DFT results

Within r²SCAN, the Au$_3$Pd$_4$Ta$_2$(0 0 1) surface (C2/m, No. 12) (16.3 Å film) is found to have a mean nearest-neighbor separation of 2.751 Å, a slab thickness between the outermost nuclei of 15.33 Å and a shortest nearest-neighbor distance of 2.700 Å. Within GGA-PBEsol, the (100) surface of TaNb6Mo2 (C2/m) (19.5 Å film) is found to have a work function of 3.9 eV. AlAuHf (P-62m, No. 189) was studied in GGA-PBEsol, where its average volume per atom equals 18 A^3/atom. the AlGaP$_2$(11-20) surface (R-3m, No. 166) (5.8 Å film) was studied in LDA, where its E$_{vac}$ − E$_{VBM}$ equals 5.1 eV. Within PET-OMAD-S (machine-learned potential), BaCa$_2$Mg (P4/mmm, No. 123) is found to have a ΔE$_f$ of 0.0 eV atom⁻¹. A two-dimensional (2D) nanosheet of NiSTe (P3m1, No. 156) (2 layers) was studied in MGGAC (remark: doubtful), where its work function equals 4.7 eV. Within PBEsol+DMFT, a neutral Ti monovacancy ($\mathrm{v_{Ti}}$) in NTiV (P3m1, No. 156) (27-atom cell) is found to have a largest screened d-shell local moment in the paramagnetic phase of 0.419 μ_B and a largest instantaneous d-shell magnetic moment of 1.905 μ_B. An Al dopant on a Sn site ($\mathrm{Al_{Sn}}$) (next to 11 Ag and 1 Sn) in Ag$_8$Sn$_3$ (C2/m, No. 12) (1 in 9) was studied in r²SCAN, where its near-Fermi-level density of states (DOS, window half-width ≈ 0.4 eV) equals 0.288 states/eV per atom. the BaGaZn(11-20) surface (P6$_3$/mmc, No. 194) (4.4 Å film) was studied in HSE, where its work function equals 2.8 eV. Within OFR2, Fe$_5$Ga (Cmmm, No. 65) is found to have a near-Fermi-level density of states (DOS, window half-width ≈ 0.2 eV) of 0.690 states/eV per atom, a spin polarization near the Fermi level of -27.77 % and a maximum atom-resolved spin moment of 2.497 μ_B. Co$_2$CsP$_2$ (I4/mmm, No. 139) was studied in optPBE-vdW (remark: doubtful: it includes the strain energy of another functional's geometry), where its ΔE$_f$ equals -0.6 eV atom⁻¹. Within r²SCAN, ClCsHRb (R3m, No. 160) is found to have a cell parameter a of 4.596 Å and a c of 22.84 Å. Within HSE12+SOC, BaSbSe2F (P21/c) is found to have a calculated minimum direct band gap of 2.029 eV. A Cl dopant on a Br site ($\mathrm{Cl_{Br}}$) in BrO$_4$Y$_3$ (Cmcm, No. 63) (1 in 4) was studied in RS-DDH, where its calculated widest DOS gap near the Fermi level E$_F$ equals 6.644 eV and its calculated E$_{LUMO}$ − E$_{HOMO}$ equals 6.644 eV. Within OFR2, HfZrSn (P4/nmm) (remark: doubtful: it includes the strain energy of another functional's geometry) is found to have a ΔE$_f$ of -0.4 eV atom⁻¹. the Mo$_2$Ta$_2$W(0 1 0) surface (Fmm2, No. 42) (9.1 Å film) was studied in r²SCAN, where its mean nearest-neighbor separation equals 2.721 Å, its slab thickness between the outermost nuclei equals 6.965 Å and its shortest nearest-neighbor distance equals 2.689 Å.